| Crystal | Space group | Method | Br 4p orbital occupancy per atom | Centroid of the occupied Br 4p PDOS (E_VBM = 0) [eV] | Cl 3p orbital occupancy per atom | Centroid of the occupied Cl 3p PDOS (E_VBM = 0) [eV] |
|---|---|---|---|---|---|---|
| Nb₃TeBr₃Cl₄ | P3m1 | r2SCAN+rVV10 | 5.3 | -3.26 | 5.3 | -4.55 |